DFT results

1. HfZrMoZn in P4mm, Ti substituting for Zr, 1 in 8: hybrid DFT (HSE06) density of states within about 0.4 eV of the Fermi level 0.704 states/eV per atom
2. Au3InSnBi in R3, neutral Bi interstitial, 24-atom cell: DFT (r2SCAN) (remark: doubtful: the cells may differ in a second way, such as a distortion that only some of them made, so their differences needn't come from the stated change) density of states within about 0.4 eV of the Fermi level 0.378 states/eV per atom
3. SrV3O7 in No. 59, substitutional Ta impurity at the vanadium site (9-fold site), 1 of 12 replaced: DFT (PBEsol) net spin moment of the cell 10.03 μB, largest spin moment on one atom 0.710 μB
4. YRhPdZn in No. 216, (1 1 0)-oriented surface, 9.1 Å thin film: DFT (PBEsol) work function 3.57 eV
5. InAl7P3As5 in No. 8, neutral As vacancy defect (site 3 of 5), supercell of 48 atoms: r2SCAN+D3(BJ) net spin moment of the cell 1 μB, largest spin moment on one atom 0.090 μB
6. ilmenite-type ZnGeO3 in No. 148, substitutional Nb impurity at the Ge site, 1 of 8 replaced: DFT (PBEsol) (remark: doubtful) net spin moment of the cell 0.480 μB, largest spin moment on one atom 0.323 μB
7. Ba2Ag3PdZn4 in C222: hybrid DFT (HSE06) (remark: doubtful: a label or description may not fit the structure that was computed) energy of mixing from BaAg2Zn2 and BaPd2Zn2 in the I4/mmm structure 6.383 meV/atom
8. WRu2Zn in P4/mmm, (110) surface, 6.5 Å film: DFT (r2SCAN) surface energy 2.57 J/m2
9. Te in No. 152, (0001)-oriented surface, 9.9 Å thin film: DFT (r2SCAN) mean distance to the nearest neighbour 2.773 Å, distance between the film's outermost nuclei 7.019 Å, shortest distance between two atoms 2.682 Å
10. V6Au, (10-10) film, about 10 Å thick ({541} on the underlying cubic axes): DFT (PBEsol) density of states within about 0.2 eV of the Fermi level 1.178 states/eV per atom
11. Ca2Sb2O2Se3 in No. 12: OFR2 volume 21.3 Å³/atom
12. Rh6Zn5B in No. 71, (0 0 1)-oriented surface, 12.2 Å thin film: DFT (r2SCAN) work function 4.67 eV
13. Nb5In in No. 123, neutral Nb vacancy defect (next to 14 Nb), supercell of 24 atoms: DFT (LDA) density of states within about 0.4 eV of the Fermi level 0.955 states/eV per atom
14. TaP in No. 109, substitutional Mn impurity at the Ta site, x_Mn = 25%: DFT (r2SCAN) (remark: doubtful: the moment doesn't fit the electron count, so bands are partly filled on this k-mesh) net spin moment of the cell 2.222 μB, largest spin moment on one atom 3.251 μB
15. La4SnSbSe2 in No. 10, neutral Sb vacancy defect, supercell size: 32 atoms, reference: pure elements: DFT (PBEsol) formation energy 3.33 eV
16. Ga5AlN2As4 in No. 8, substitutional Te impurity at the As site (site 4 of 4), 1 of 12 replaced: DFT (r2SCAN) density of states within about 0.4 eV of the Fermi level 0.102 states/eV per atom